Au2Cu2InSn (I4mm) was studied in DFT (PBEsol), where its lowest Γ-point phonon frequency excluding acoustic modes (imaginary reported as negative) equals 48.37 cm-1.

ordered Ge$_{0.8}$Sn$_{0.2}$S$_{0.2}$Se$_{0.8}$ (R3m) was studied in PET-MAD-S 1.6 (machine-learned potential), where its lowest Γ-point phonon frequency excluding acoustic modes (imaginary reported as negative) equals 35.86 cm-1.

Within PET-MAD-S 1.6+D3(BJ) (machine-learned potential), AgCuGa$_{2}$Te$_{3}$S (Cm) is found to have a lowest Γ-point phonon frequency excluding acoustic modes (imaginary reported as negative) of 46.64 cm-1.

magnesium cadmium oxide (MgCd$_{2}$O$_{3}$) (P$\bar{3}$m1) (+1.5% biaxial strain in the (0001) plane) was studied in DFT (PBEsol), where its lowest Γ-point phonon frequency excluding acoustic modes (imaginary reported as negative) equals 93.10 cm-1, its orientation-averaged phonon thermal conductivity at 300 K equals 4.644 W/(m K), its κ$_{lat}$ ⊥ c at 300 K equals 4.681 W/(m K), its c-axis lattice thermal conductivity at 300 K equals 4.571 W/(m K) and its average κ$_{L}$ at 300 K (isotopically pure) equals 4.700 W/(m K).

Within DFT (PBEsol), L12 VPd$_{3}$ (+2.25% uniaxial strain along [111]) (remark: not the ground state) is found to have a lowest Γ-point phonon frequency excluding acoustic modes (imaginary reported as negative) of 130.6 cm-1.

Within hybrid DFT (HSE06), Cu3PS4 (P-43m) is found to have a lowest Γ-point phonon frequency excluding acoustic modes (imaginary reported as negative) of 69.70 cm-1.

Within DFT (PBEsol), ordered Al$_{0.5}$Ga$_{0.5}$SbO$_{4}$ (P2) is found to have a lowest Γ-point phonon frequency excluding acoustic modes (imaginary reported as negative) of 167.2 cm-1, an average ε$_{∞}$ of 4.456 and a directionally averaged long-wavelength refractive index of 2.111.

Within PET-OMAD-S (machine-learned potential), the Pt-Pd-Ag-Mg compound PtPdAgMg (Pmmm) is found to have a lowest Γ-point phonon frequency excluding acoustic modes (imaginary reported as negative) of 104.0 cm-1.

MgSiN$_{2}$ (I$\bar{4}$2d) (at 15 GPa) was studied in DFT (r2SCAN), where its lowest Γ-point phonon frequency excluding acoustic modes (imaginary reported as negative) equals 317.1 cm-1, its average ε$_{∞}$ equals 4.089, its directionally averaged long-wavelength refractive index equals 2.022 and its birefringence (n$_{e}$ − n$_{o}$) equals 0.073.

Within DFT (r2SCAN), cesium potassium zinc arsenide (Cs$_{2}$K$_{2}$ZnAs$_{2}$) (R$\bar{3}$m) is found to have a lowest Γ-point phonon frequency excluding acoustic modes (imaginary reported as negative) of 34.88 cm-1.

Within HSE12s, Cu7Ag (Fm-3m) is found to have a lowest Γ-point phonon frequency excluding acoustic modes (imaginary reported as negative) of 82.98 cm-1.

ordered Ga$_{0.25}$Sc$_{0.5}$Al$_{0.25}$N (Pmmm) was studied in DFT (PBEsol), where its lowest Γ-point phonon frequency excluding acoustic modes (imaginary reported as negative) equals 64.02 cm-1.

Ga$_{5}$N$_{4}$Sb (Imm2) was studied in DFT (r2SCAN), where its lowest Γ-point phonon frequency excluding acoustic modes (imaginary reported as negative) equals 44.30 cm-1.

Within DFT (r2SCAN), ordered Cd$_{0.4}$Mg$_{0.6}$S$_{0.4}$Te$_{0.6}$ (R3m) (+1% biaxial strain in the (0001) plane) is found to have a lowest Γ-point phonon frequency excluding acoustic modes (imaginary reported as negative) of 24.83 cm-1.

the Ca-Hf-Cu-Al compound CaHfCu$_{4}$Al$_{2}$ (P$\bar{6}$m2) was studied in MACE-MPA-0 (machine-learned potential), where its lowest Γ-point phonon frequency excluding acoustic modes (imaginary reported as negative) equals 86.50 cm-1.

Y$_{2}$SiMoO$_{8}$ (I$\bar{4}$) (on the lattice of Y2GeMoO8) was studied in DFT (r2SCAN), where its lowest Γ-point phonon frequency excluding acoustic modes (imaginary reported as negative) equals 96.23 cm-1.

Within SevenNet-0 (machine-learned potential), yttrium scandium gold oxide (YScAu$_{2}$O$_{6}$) (P2/m) is found to have a lowest Γ-point phonon frequency excluding acoustic modes (imaginary reported as negative) of 62.60 cm-1.

Within hybrid DFT (HSE06), MAX-phase Ti$_{2}$AlN (+2% uniaxial strain along [1-100], other dimensions held) is found to have a lowest Γ-point phonon frequency excluding acoustic modes (imaginary reported as negative) of 108.4 cm-1.

zinc niobium fluoride (ZnNbF$_{6}$) (P312) (+1.6% biaxial strain in the (0001) plane) was studied in PET-OMAD-S (machine-learned potential), where its lowest Γ-point phonon frequency excluding acoustic modes (imaginary reported as negative) equals 104.2 cm-1.

Within SevenNet-0 (machine-learned potential), SnGe6Si (I-4) (+1% biaxial strain in the (001) plane) is found to have a lowest Γ-point phonon frequency excluding acoustic modes (imaginary reported as negative) of 63.25 cm-1.

ordered Mg$_{0.5}$Zn$_{1.5}$Ni (P6/mmm) was studied in DFT (PBEsol), where its lowest Γ-point phonon frequency excluding acoustic modes (imaginary reported as negative) equals 37.18 cm-1.

silver scandium germanide (Ag$_{2}$ScGe) (P4/mmm) was studied in PET-OMat-S (machine-learned potential), where its lowest Γ-point phonon frequency excluding acoustic modes (imaginary reported as negative) equals 60.68 cm-1.

Ti2PtS4Se2 (P3m1) was studied in r2SCAN+D3(BJ), where its lowest Γ-point phonon frequency excluding acoustic modes (imaginary reported as negative) equals 25.54 cm-1.

the La-Pt-Sn compound LaPtSn (P$\bar{6}$m2) (-3.6% biaxial strain in the (11-20) plane, other dimensions held) was studied in DFT (PBEsol), where its lowest Γ-point phonon frequency excluding acoustic modes (imaginary reported as negative) equals 85.36 cm-1.

Within MACE-MPA-0 (machine-learned potential), Sn2Ge3C (P3m1) is found to have a lowest Γ-point phonon frequency excluding acoustic modes (imaginary reported as negative) of 41.90 cm-1.

Ca$_{3}$BeN$_{2}$O (P4/mmm) was studied in hybrid DFT (HSE06), where its lowest Γ-point phonon frequency excluding acoustic modes (imaginary reported as negative) equals 127.9 cm-1.

T′-La2CuO4 (I4/mmm) (+3% biaxial strain in the (110) plane, other dimensions held) was studied in DFT (r2SCAN), where its lowest Γ-point phonon frequency excluding acoustic modes (imaginary reported as negative) equals 99.56 cm-1.

the Ir-In compound IrIn$_{2}$ (C2/m) (+1.5% biaxial strain in the (001) plane) was studied in MACE-MPA-0 (machine-learned potential), where its lowest Γ-point phonon frequency excluding acoustic modes (imaginary reported as negative) equals 69.73 cm-1.

L12 HfPt$_{3}$ (Pm$\bar{3}$m) (-2.25% biaxial strain in the (001) plane) was studied in DFT (r2SCAN), where its lowest Γ-point phonon frequency excluding acoustic modes (imaginary reported as negative) equals 106.2 cm-1.

Within r2SCAN+D3(BJ)-ATM, SrCaOTe (P6$_{3}$mc) is found to have a lowest Γ-point phonon frequency excluding acoustic modes (imaginary reported as negative) of 47.11 cm-1, an average ε$_{∞}$ of 4.344 and a directionally averaged long-wavelength refractive index of 2.084.

rhombohedral V$_{2}$O$_{3}$ was studied in SevenNet-0 (machine-learned potential), where its lowest Γ-point phonon frequency excluding acoustic modes (imaginary reported as negative) equals 116.5 cm-1.

Within hybrid DFT (HSE06), potassium cadmium indium selenide (KCd$_{2}$InSe$_{4}$) (I$\bar{4}$2m) (remark: doubtful: it relaxed to a cell whose proportions differ from the given one's by over 8%) is found to have a lowest Γ-point phonon frequency excluding acoustic modes (imaginary reported as negative) of 41.02 cm-1.